First-principles data

DFT-PBEsol gives Bi4O7 (space group P-1) (+3% biaxial strain in the (100) plane, other dimensions held) a strain energy of 16.85 meV per atom and an average in-plane stress (tensile positive) of 5.211 GPa.
DFT-PBEsol predicts that Ag2AlInSe4 (space group I-4, no. 82) (remark: doubtful) has a c-axis phonon thermal conductivity κph at T = 300 K of 0.940 W/m-K.